Calculated properties

free-standing (100) slab of monoclinic (P21/c) HfO₂ with 6 cation layers, H₂O adsorbed on both faces, 4 per 27 Å² on each by r2SCAN+rVV10 (remark: not checked against measurements) -> surface stress f along the 5.18 Å cell axis (f > 0 for tension) -2.21 N/m, surface stress τ transverse to the 5.18 Å unit-cell edge (τ > 0 tensile) 0.09 N/m, surface shear stress magnitude along the 5.18 Å cell vector 0.00 N/m